Simulation summary

- orthorhombic HfCrSi [Pnma]: SevenNet-l3i5 (machine-learned potential) volume 15 Å³/atom
- orthorhombic Ta2W3 [Fmmm]: DFT-PBEsol volume 16 Å³/atom
- orthorhombic CoPtNi4 [Cmmm]: SevenNet-0 (machine-learned potential) volume 12 Å³/atom
- monoclinic FeNb2S6 [Cm]: HSE06+D3 volume 18 Å³/atom
- rhombohedral Ag5Cu3 [R3m]: EAM (force field) volume 15 Å³/atom
- HfTa2Te6 [C2/m]: rev-vdW-DF2 volume 28 Å³/atom
- orthorhombic Ba3PbO4 [Amm2]: rev-vdW-DF2 volume 20 Å³/atom
- monoclinic CsRbAu2SSe [Pm]: DFT-r2SCAN volume 37 Å³/atom
- monoclinic Fe3CoB4 [Cm]: PET-OMat-S (machine-learned potential) volume 8 Å³/atom
- rhombohedral V4Mo3 [R-3m]: PET-OMAD-S (machine-learned potential) volume 14 Å³/atom
- tetragonal Zr2TiNi [P4mm]: EAM (force field) (remark: doubtful: it relaxed to a cell whose proportions differ from the given one's by over 8%) volume 18 Å³/atom
- LuPt5P [P4/mmm]: DFT-PBEsol volume 16 Å³/atom
- monoclinic BaN3Cl [P2_1/m]: PET-MAD-S 1.6 (machine-learned potential) volume 19 Å³/atom
- CsRbH2Br2Cl2 [C2]: DFT-HSE06 volume 32 Å³/atom
- orthorhombic W3MoN4 [Pmn2_1]: DFT-r2SCAN volume 10 Å³/atom
- monoclinic CuSnZnMnSe4 [C2]: SevenNet-0 (machine-learned potential) volume 26 Å³/atom